DFT results

Compound; Symmetry; System; Functional; Result
Mn2KRbCl6; Cmmm, No. 65; -; r2SCAN+rVV10; net moment 1.00 μB/atom
Nb3B2; P4/mbm, No. 127; Mo dopant on a Nb site (MoNb) (6-fold site), on 1 of 18 sublattice sites; DFT (r2SCAN); density of states within about 0.4 eV of the Fermi level 0.281 states/eV per atom